First-principles data

Within HISS, an O vacancy with added H near the interface of orthorhombic HfO<sub>2</sub>(100) on amorphous SiO<sub>2</sub> (within orthorhombic-phase HfO<sub>2</sub> at a distance of 0.7 Å from interface 1) (remark: one site in one model; a metastable level in HSE06; the same calculation in HSE06 missed its lab check) is found to have a (+1/0) charge transition level above the VBM of orthorhombic HfO<sub>2</sub> of 6.37 eV and a (0/-1) charge transition level above the VBM of orthorhombic HfO<sub>2</sub> of 6.22 eV.